Computed values

We ran r2SCAN+rVV10 on the etch step (*Si)SiH(OH)2 + HF(g) → *SiH + SiHF(OH)2(g) (HF breaking the last Si-Si back bond) on (111)-oriented silicon in which every top surface atom carries one H atom (simulation box with 1.15 nm² in-plane area) and found that its length of the newly formed Si–H bond in the product is 1.49 Å.